Formula & Symmetry & System & Theory & Remark & Result & expt. \\
\hline
RuRhGa2 & Fm-3m & (100) surface, ending in half a plane of Ga over RuRh & DFT (r2SCAN) & - & work function 4.67 eV & - \\
Sr3Cu2Sc2O5S2 & I4/mmm & (103) surface, ending in Sr over CuO (out of CuScO2) and S, from the bulk band edges & hybrid DFT (HSE06) & - & electron affinity 0.39 eV & - \\
ordered GeSe0.75S0.25 (100) surface & Pmn2_1, No. 31 & Ge2SeS termination above Ge2Se2, from the bulk band edges & DFT (r2SCAN) & - & electron affinity 3.60 eV & - \\
Ni4YB (10-11) surface & P6/mmm, No. 191 & Y termination above Ni and, on the other side, Ni termination above Ni and 2 Ni & DFT (r2SCAN) & - & mean surface energy 2.18 J/m²; mean tensile surface stress averaged over directions 1.7 N/m & - \\
CuGeAsS & R3m, No. 160 & Mg at the Cu position (Mg_Cu) & hybrid DFT (HSE06) & - & transition level above valence band (+1/0) 0.37 eV; transition level below conduction band (+1/0) 0.02 eV & - \\
Sr2GeSe4 & Ama2 & self-trapped electron & r2SCAN+rVV10 & - & trapping energy 0.05 eV; level below conduction band 0.72 eV; distortion energy 0.67 eV; hopping barrier 0.05 eV & - \\
NiAs-type BaO & P6_3/mmc, No. 194 & N at the O position (N_O) & r2SCAN with HSE06 band edges & - & emission width at 300 K (hole capture at charge -1) 0.46 eV & - \\
dreyerite (VBiO4) & - & (101) surface plane, Bi termination above 2 O & DFT (r2SCAN) & - & outer atoms move out from slab middle (Bi) -0.30 Å & - \\
diamond-cubic Ge & Fd-3m & C on Ge's site next to N on Ge's site & DFT (r2SCAN) & - & transition level above valence band (0/-1) 0.20 eV; transition level above valence band (-1/-2) 0.28 eV; transition level above valence band (-2/-3) 0.43 eV & - \\
tetragonal spinel Mn2ZnO4 & - & neutral Mn-site vacancy (V_Mn), Mn-rich & r2SCAN+U & - & formation energy 5.51 eV & - \\
low clinoenstatite MgSiO3 & - & Si interstitial (Si_i) & DD-RSH-CAM & further charges may be stable & transition level above valence band (+4/+2) 4.80 eV; transition level below conduction band (+4/+2) 4.51 eV; transition level above valence band (+2/0) 6.44 eV; transition level below conduction band (+2/0) 2.88 eV & - \\
GaF3 & R-3c, No. 167 & - & DFT (r2SCAN) & - & formation energy -2.90 eV per atom & formation enthalpy = -1163 kJ/mol (hexagonal) \\
Y0.375La0.625VO3 & P2_1/c, No. 14 & disordered solid solution & r2SCAN+U & - & mixing energy 17.5 meV/atom; interaction parameter 0.374 eV per shared site; net spin moment 0.00 μB/atom; density 6.13 g/cm³; volume above Vegard's law 0.4 % & - \\
RuMg2LiH7 & P6_3/mmc, No. 194 & Zn at the Li position (Zn_Li), host decomposition products as atomic reservoirs & r2SCAN with HSE06 band edges & - & formation energy with Fermi level in mid gap 0.60 eV & - \\
CsOH·3H2O & P21/c & interstitial Cu & hybrid DFT (HSE06) & further charges may be stable & transition level above valence band (+3/+2) 1.26 eV; transition level below conduction band (+3/+2) 5.25 eV; transition level above valence band (+2/+1) 2.88 eV; transition level below conduction band (+2/+1) 3.63 eV; transition level above valence band (+1/-1) 5.30 eV; transition level below conduction band (+1/-1) 1.21 eV & - \\
Bi3Te2S & P-3m1 & dilute W solute & r2SCAN+rVV10 & it replaces Bi; with a chemical potential of 0.0 eV for the replaced atom & heat of solution from its element 1.66 eV & - \\
Ni3Zn2O8 (110) surface & C2/m, No. 12 & O termination above O and Zn, from the bulk band edges & r2SCAN+U & - & electron affinity 6.22 eV & - \\
Sr2ZnWO6 & P21/c & O vacancy, site 4e at 0.31 0.24 0.03 & hybrid DFT (HSE06) & further charges may be stable; The perfect crystal gains by a distortion that a defect or a carrier set off in another calculation, so it is probably unstable at 0 K, and these numbers are for the undistorted form & transition level above valence band (+2/0) 3.54 eV; transition level below conduction band (+2/0) 1.04 eV; transition level above valence band (0/-1) 3.79 eV; transition level below conduction band (0/-1) 0.79 eV & - \\
orthorhombic SiAs2 & - & Sn at the As position (Sn_As), Wyckoff position 4h (0.1, 0.61, 0.5) & r2SCAN+rVV10 with HSE06 band edges & - & unpaired electrons (charge 0) 1; unpaired electrons (charge -1) 0.00 & - \\
VNb9O25 (100) surface & I-4, No. 82 & O termination above Nb (out of NbO), O (out of NbO2), a half layer of O, NbO (out of NbO2), O (out of NbO) and O, from the bulk band edges & hybrid DFT (HSE06) & - & ionization energy 7.10 eV & - \\
Ga2BaGe2O8 & P2_1/c, No. 14 & K at the Ba position (K_Ba) & r2SCAN with HSE06 band edges & further charges may be stable & transition level above valence band (0/-1) 1.61 eV; transition level below conduction band (0/-1) 3.71 eV & - \\
Au2BaO4 & I4_1/a, No. 88 & Cl at the O position (Cl_O) & r2SCAN with HSE06 band edges & further charges may be stable & zero phonon line (hole capture at charge 0) 2.15 eV; relaxation energy (hole capture at charge 0) 0.38 eV; mean phonon energy (hole capture at charge 0) 52 meV; lower bound on the Huang Rhys factor (hole capture at charge 0) 7.4; classical barrier to nonradiative capture (hole capture at charge 0) 2.04 eV; emission peak if radiative (hole capture at charge 0) 1.77 eV & - \\
Al2NiZr6 (10-10) surface & P-62m, No. 189 & Zr termination above Al & DFT (r2SCAN) & - & work function 3.89 eV & - \\
GaHg2AgS4 (101) surface & I-42m, No. 121 & a half layer of Ag termination above S & DFT (r2SCAN) & - & outer atoms move out from slab middle (Ag) -1.00 Å & - \\